First-principles data

DFT-PBEsol predicts that Pd₃Ni₄ in #160 has a net magnetization of 0.5 μB/atom.
DFT-PBEsol gives a (110)-oriented Sc₄RuPd₃ surface in #123 (11.3 Å film) an E_vac − E_F of 3.8 eV.